First-principles data

We ran SevenNet-0+D3(BJ) (machine-learned potential) on Pb3Zr2HfO9 (P3m1) and found that its E_form is -2.57 eV atom⁻¹.